Calculated properties

## interstitial oxygen in the subsurface region of stepped Ru(10-15), the most weakly bound atom of an adsorbed layer of 4.9 O atoms/nm² (5 per cell), with the others left on the surface, most stable site 2.15 to 4.3 Å deep
r2SCAN+rVV10 on rescaled rev-vdW-DF2 geometries results
remark: the same calculation in rev-vdW-DF2 missed its lab check on pure metals
energy relative to the O adatom: 3.89 eV

## interstitial oxygen in the subsurface region of stepped Ir(211), the most weakly bound atom of an adsorbed layer of 5.5 O atoms/nm² (4 per cell), with the others left on the surface, most stable site 2.15 to 4.3 Å deep
rev-vdW-DF2 results
remark: this method missed its lab check on pure metals
energy relative to the O adatom: 3.33 eV

## subsurface O interstitial in NiSi(010) (Ni/Si termination), axes b < a < c, the most weakly bound atom of an adsorbed layer of 10.4 O atoms/nm² (6 per cell), with the others left on the surface, most stable site up to 2.15 Å deep
BEEF-vdW on rescaled rev-vdW-DF2 geometries results
remark: the same calculation in rev-vdW-DF2 missed its lab check on pure metals; a whole plane shifted sideways, so it may depend on the slab's size; metastable, as a structure with another adatom moved lies lower
energy relative to the O adatom: 1.36 eV

## O in a subsurface interstitial site below the mixed Ru–Si terminated (110) face of RuSi in the CsCl structure, the most weakly bound atom of an adsorbed layer of 9.6 O atoms/nm² (7 per cell), with the others left on the surface, most stable site up to 2.15 Å deep
rev-vdW-DF2 results
remark: this method missed its lab check on pure metals; the layer reconstructs the surface, and other reconstructions may be lower; a whole plane shifted sideways, so it may depend on the slab's size; metastable, as a structure with another adatom moved lies lower; reference state: metastable, as a structure with another adatom moved lies lower
energy relative to the O adatom: 0.88 eV